Calculations on rhombohedral YLiSSe [R3m] with HSE06 yield a calculated smallest direct gap of 3.781 eV.

With r2SCAN, we obtain for trigonal Al$_{2}$InP$_{3}$ [P3m1] a calculated smallest direct gap of 2.437 eV.

Calculations on orthorhombic Pb$_{4}$SeS$_{2}$Te [Pmmm] with HSE06 yield a calculated smallest direct gap of 0.553 eV.

Calculations on monoclinic Ba$_{6}$S$_{5}$Te [C2/m] (strained +2.25% in shear between [001] and [010]) with GLLB-SC yield a calculated smallest direct gap of 4.114 eV.